Computed values

Q: What does PBEsol+D3(BJ) give for Cs2ClBr in R-3m?
A: The formation enthalpy is -2.10 eV atom⁻¹.

Q: What does PBE give for orthorhombic MgSiSb<sub>2</sub> in Pna2<sub>1</sub>, #33?
A: The formation enthalpy is -0.04 eV atom⁻¹.

Q: What does PBEsol give for hexagonal MoZrHf<sub>2</sub>N<sub>4</sub> in P-6m2, #187 (P-6m2 configuration, 0% heteroatomic pairs)?
A: The formation enthalpy is -1.28 eV atom⁻¹.

Q: What does PET-OMat-S (machine-learned potential) give for monoclinic Fe<sub>3</sub>Mn<sub>3</sub>HfGe<sub>6</sub> in P2, #3?
A: The formation enthalpy is -0.27 eV atom⁻¹.

Task: estimate the LAK result for monoclinic VTiHf<sub>2</sub>O<sub>8</sub> in P2/m, #10 (remark: doubtful: it includes the strain energy of another functional's geometry).
Answer: formation enthalpy -3.46 eV atom⁻¹

Task: estimate the AM05 result for tetragonal Mn<sub>2</sub>ThSi<sub>2</sub> in I4/mmm, #139 (remark: not the ground state; doubtful: it includes the strain energy of another functional's geometry).
Answer: formation enthalpy -0.67 eV atom⁻¹

Task: estimate the r²SCAN result for monoclinic HfSn<sub>2</sub>GeP<sub>4</sub> in Cm, #8.
Answer: formation enthalpy -0.10 eV atom⁻¹

Task: estimate the PET-OMat-S (machine-learned potential) result for RhPd2Ni in Pmm2.
Answer: formation enthalpy 0.06 eV atom⁻¹

Task: estimate the PET-OMat-S (machine-learned potential) result for tetragonal NbTa in P4/nmm, #129 (P4/nmm configuration, 75% heteroatomic pairs).
Answer: formation enthalpy 0.00 eV atom⁻¹

Task: estimate the optB88-vdW result for tetragonal VHfO<sub>4</sub> in I-4m2, #119 (remark: doubtful: it includes the strain energy of another functional's geometry).
Answer: formation enthalpy -3.19 eV atom⁻¹

Q: What does PBEsol give for monoclinic NbTaO<sub>5</sub> in Pm, #6?
A: The formation enthalpy is -2.82 eV atom⁻¹.

Task: estimate the PBE result for cubic Ga<sub>4</sub>ZnMgO<sub>8</sub> in F-43m, #216.
Answer: formation enthalpy -1.95 eV atom⁻¹